DFT results

Within PBEsol, NaLiTaNbS6 (R3) is found to have an energy of mixing from Li2TaNbS6 and Na2TaNbS6 in the R3 structure of 8.575 meV/atom.